GGA-PBEsol run on ordered AlP0.5Sb0.5 (C2/m, no. 12) finished: mean distance from the Al site to its 3 nearest neighbours = 2.527 Å